Simulation summary

MS1 gives W2VCr2N5 (R3m) (remark: doubtful) a magnetic moment of 0.4 μB per atom.